{"formula": "InGaZnO₄ (amorphous, low density, 5.53 g/cm³)", "case": "O atom (bonded to 2 In and 1 Ga at 1.91 to 2.06 Å), pristine structure from quench run 2", "xc": "LAK on r²SCAN geometries", "remark": "such values missed their lab check; a learned potential made the glass", "¹⁷O quadrupolar coupling constant C_Q [MHz]": 4.90}